Relaxed structures from a DFT study of these cases:
- solid Fe(C13H15N2)2 (C13H15N2 has SMILES CC(C)(C)[N-]c1cccc2cccnc12); molecular crystal
- gaseous Fe(C13H15N2)2 (C13H15N2 has SMILES CC(C)(C)[N-]c1cccc2cccnc12)

They can include metastable forms, forms that only their symmetry keeps from distorting, and reference structures, such as a clean host or a free molecule. Many lattices were held, and may come from another functional.

The crystal (Fe(C13H15N2)2, net moment 16 μB), relaxed in rev-vdW-DF2 with the lattice free:
{"group": "C2/c", "cell": {"a": 17.719, "b": 14.258, "c": 17.781, "beta": 90.96}, "sites": [["C", "8f", 0.0067, 0.0225, 0.8814], ["C", "8f", 0.0206, 0.4975, 0.8866], ["C", "8f", 0.0408, 0.2938, 0.5992], ["C", "8f", 0.0451, 0.0748, 0.937], ["C", "8f", 0.0523, 0.3168, 0.5233], ["C", "8f", 0.0601, 0.2497, 0.1372], ["C", "8f", 0.0638, 0.4057, 0.8724], ["C", "8f", 0.0916, 0.2241, 0.6309], ["C", "8f", 0.1086, 0.273, 0.4808], ["C", "8f", 0.1139, 0.421, 0.8038], ["C", "8f", 0.1172, 0.3806, 0.939], ["C", "8f", 0.1182, 0.052, 0.3456], ["C", "8f", 0.1223, 0.0647, 0.9454], ["C", "8f", 0.1265, 0.2367, 0.1929], ["C", "8f", 0.1284, 0.1405, 0.7388], ["C", "8f", 0.138, 0.329, 0.2364], ["C", "8f", 0.1481, 0.1796, 0.5873], ["C", "8f", 0.152, 0.122, 0.2973], ["C", "8f", 0.1561, 0.2051, 0.5108], ["C", "8f", 0.1615, 0.0003, 0.3997], ["C", "8f", 0.1842, 0.0919, 0.6992], ["C", "8f", 0.1942, 0.1114, 0.6238], ["C", "8f", 0.1964, 0.2127, 0.1457], ["C", "8f", 0.2282, 0.4123, 0.6362], ["C", "8f", 0.2291, 0.1407, 0.3116], ["C", "8f", 0.2402, 0.0171, 0.4065], ["Fe", "4e", 0, 0.1173, 0.25], ["Fe", "4e", 0, 0.2832, 0.75], ["H", "8f", 0.0067, 0.2617, 0.167], ["H", "8f", 0.0116, 0.4821, 0.1644], ["H", "8f", 0.0132, 0.1232, 0.9721], ["H", "8f", 0.0174, 0.3696, 0.4959], ["H", "8f", 0.0196, 0.4907, 0.5672], ["H", "8f", 0.0527, 0.1876, 0.1008], ["H", "8f", 0.0543, 0.0292, 0.6273], ["H", "8f", 0.0605, 0.4456, 0.4003], ["H", "8f", 0.0701, 0.3109, 0.101], ["H", "8f", 0.0797, 0.4376, 0.7531], ["H", "8f", 0.0842, 0.3515, 0.2612], ["H", "8f", 0.0896, 0.3818, 0.9939], ["H", "8f", 0.1147, 0.2933, 0.4218], ["H", "8f", 0.1195, 0.1281, 0.7986], ["H", "8f", 0.141, 0.31, 0.9307], ["H", "8f", 0.1473, 0.3577, 0.7923], ["H", "8f", 0.1534, 0.4797, 0.8136], ["H", "8f", 0.154, 0.1054, 0.9875], ["H", "8f", 0.1575, 0.3853, 0.1988], ["H", "8f", 0.1642, 0.4313, 0.9416], ["H", "8f", 0.1683, 0.3958, 0.6288], ["H", "8f", 0.1799, 0.3211, 0.2823], ["H", "8f", 0.1939, 0.1388, 0.1274], ["H", "8f", 0.1969, 0.2576, 0.0952], ["H", "8f", 0.1998, 0.1722, 0.4772], ["H", "8f", 0.2186, 0.0396, 0.7289], ["H", "8f", 0.2259, 0.4768, 0.053], ["H", "8f", 0.2375, 0.0755, 0.5913], ["H", "8f", 0.2425, 0.3032, 0.7183], ["H", "8f", 0.2498, 0.2759, 0.8242], ["N", "8f", 0.0114, 0.329, 0.8525], ["N", "8f", 0.0421, 0.0377, 0.3362], ["N", "8f", 0.083, 0.2037, 0.7057], ["N", "8f", 0.1044, 0.1607, 0.2446]]}

A free molecule (26 C, 1 Fe, 30 H and 4 N atoms, net moment 4 μB), relaxed in rev-vdW-DF2:
61
pbc="F F F"
H 4.765 -3.17 2.403
H -4.704 2.108 -3.459
H 3.173 -5.018 1.902
H -2.981 1.692 -5.207
H 0.891 -5.701 1.02
H -0.616 0.941 -5.751
H -1.301 -5.007 0.017
H 1.587 0.071 -4.923
H 4.221 -0.849 1.955
H -4.27 1.703 -1.107
H -1.715 -2.57 -0.435
H 1.884 -0.346 -2.464
H 1.479 2.342 -0.5
H 2.2 3.392 0.748
H 0.724 2.463 1.117
H 4.565 0.499 0.536
H 4.372 2.262 0.403
H 3.635 1.185 -0.813
H 1.846 1.496 3.116
H 3.317 2.436 2.746
H 3.421 0.682 3.025
H -1.581 -0.575 2.257
H -2.432 0.634 3.254
H -0.929 1.084 2.409
H -4.61 0.272 0.231
H -4.512 0.158 2.002
H -3.645 -1.017 0.979
H -2.106 3.01 1.363
H -3.606 2.56 2.219
H -3.624 2.824 0.46
C 3.79 -2.945 1.963
C -3.72 1.727 -3.175
C 2.914 -3.979 1.689
C -2.771 1.5 -4.154
C 0.673 -4.65 0.816
C -0.448 0.755 -4.688
C -0.535 -4.271 0.266
C 0.766 0.277 -4.235
C 3.477 -1.599 1.702
C -3.471 1.49 -1.811
C 1.653 -3.672 1.124
C -1.499 1.01 -3.77
C -0.778 -2.912 0.013
C 0.943 0.045 -2.862
C 1.327 -2.311 0.849
C -1.237 0.76 -2.39
C 2.242 -1.223 1.136
C -2.229 0.998 -1.359
N 0.122 -1.964 0.296
N -0.025 0.28 -1.97
N 1.782 0.028 0.819
N -1.825 0.714 -0.081
C 1.686 2.433 0.579
C 3.864 1.295 0.259
C 2.807 1.475 2.578
C -1.855 0.491 2.327
C -3.941 0.04 1.068
C -3.032 2.418 1.29
C 2.554 1.262 1.073
C -2.681 0.929 1.104
Fe -0.002 0.04 0.039
